First-principles data

| crystal | space group | method | remark | energy relative to the composition-weighted average of Ca₂LaAlO and Ca₂LaInO in their P4/mmm forms [meV atom⁻¹] |
|---|---|---|---|---|
| Ca₄La₂AlInO₂ | #139 | MACE-MPA-0 (machine-learned potential) | doubtful: the cell and its end members may not have kept one structure | 1.983 |